[PBE] TaW3CN3 (space group Cm): atomic volume = 12 Å3/atom
[WC] InGa5N6 (space group Cm), +3% uniaxial strain along [001], other dimensions held: calculated smallest direct gap = 0.944 eV
[PET-OMAD-S (machine-learned potential)] HfMoN2 (space group P-6m2): atomic volume = 11 Å3/atom
[PBE] WRuO4 (space group Cmmm): longest O–neighbour distance in the first coordination sphere = 2.040 Å
[PBEsol] CrMnBi2 (space group Pnnm): ρ_calc = 10.13 g cm⁻³, mean NN distance = 2.795 Å, unit-cell parameter a = 5.725 Å, b-axis lattice constant = 7.205 Å, lattice parameter c = 4.172 Å, Bi-site bond length averaged over the 6 nearest neighbours = 2.799 Å
[r²SCAN+rVV10] ordered Sn0.5Ge0.5S2 (space group P-3m1): formation energy per atom = -0.4 eV per atom
[r²SCAN+D3(BJ)-ATM] ordered Ta0.25Nb0.75S2 (space group P2/m) (remark: doubtful: it includes the strain energy of another functional's geometry): formation energy per atom = -1.1 eV per atom
[PET-OMat-S (machine-learned potential)] Ti5CoAl10 (space group P4mm) (remark: without LO-TO splitting): maximum zone-center phonon frequency (no LO-TO splitting) = 372 1/cm
[PBEsol] ordered Ba0.5Sr0.5Ga5 (space group P6/mmm): formation energy per atom = -0.3 eV per atom
[PET-OMat-S (machine-learned potential)] Zn3As2 (space group Ia-3), -2% biaxial strain in the (001) plane: strain energy = 4.066 meV/atom, mean in-plane stress σ∥ (positive = tensile) = -1.580 GPa
[LDA] β-FeB (space group Pnma), no spin: electronic density of states near the Fermi level (within about 0.2 eV) = 1.298 states/eV per atom, energy relative to the ferromagnetically initialized state = 73.15 meV per Fe atom
[EAM (force field)] ordered W0.75Mo0.25 (space group P2/m), -2.4% (100) biaxial strain: atomic volume = 15 Å3/atom